Computed values

With r2SCAN, we obtain for Ga2ScAlO6 (R3) (R3 order with 88% unlike pairs) (remark: doubtful: it includes the strain energy of another functional's geometry) a configurational energy relative to the ordered R3 structure containing 75% unlike pairs of 4.397 meV/atom.